ZrHf3CN2 [I4mm, tetragonal] by DFT (r2SCAN) → basal-plane resistivity due to electron-phonon scattering at 300 K 41.25 μΩ·cm, ρph(300 K) along c 35.70 μΩ·cm, EPC constant λ 0.797, electron mean free path at 300 K 3.268 nm
Au5PtCr2 [I4/mmm, tetragonal] by PET-OMat-S (machine-learned potential) → formation energy from the elements 0.00 eV per atom